DFT results

gas-phase dissociative electron attachment e⁻ + Si(nPr)Cl3 → SiCl3 + nPr⁻
functional: B2GP-PLYP-D3(BJ)//ωB97X-D3(BJ)
remark: not checked against measurements
thermochemical threshold energy at 0 K: 3.97 eV

gas-phase dissociative ionization e⁻ + nBuSH → CH3CH2CH2CH2S + H⁺ + 2 e⁻, parent molecule: 1-butanethiol
functional: ωB97M-V//ωB97X-D3(BJ)
remark: not checked against measurements
thermochemical threshold energy at 0 K: 17.12 eV

gas-phase dissociative electron attachment e⁻ + SiCpMe2 → SiCpMe + CH3⁻
functional: CCSD(T)//ωB97X-D3(BJ)
remark: not checked against measurements
thermochemical threshold energy at 0 K: 2.09 eV

SbF3⁺ + O + 2e⁻ channel in electron ionization of gaseous SbOF3
functional: r²SCAN-D4//ωB97X-D3(BJ)
remark: not checked against measurements
thermochemical threshold energy at 0 K: 13.81 eV

gas-phase dissociative ionization e⁻ + SnF4(NMe3) → SnF3(NMe3)⁺ + F + 2 e⁻
functional: r²SCAN-D4//ωB97X-D3(BJ)
remark: not checked against measurements
thermochemical threshold energy at 0 K: 12.05 eV

CoCl(C2H4)⁻ formation by electron attachment to gas-phase CoCl2(C2H4) with loss of a neutral chlorine atom
functional: r²SCAN-D4//ωB97X-D3(BJ)
remark: not checked against measurements
thermochemical threshold energy at 0 K: 1.89 eV

electron-induced cleavage of a free C3H8 molecule into neutral C2H5, the CH3⁺ fragment ion and 2 outgoing electrons, parent molecule: propane
functional: r²SCAN-D4//ωB97X-D3(BJ)
thermochemical threshold energy at 0 K: 13.52 eV

the gas-phase dissociative ionization e⁻ + GeN → Ge⁺ + N + 2 e⁻, parent molecule: germanium mononitride
functional: CCSD(T)//ωB97X-D3(BJ)
remark: not checked against measurements
thermochemical threshold energy at 0 K: 11.23 eV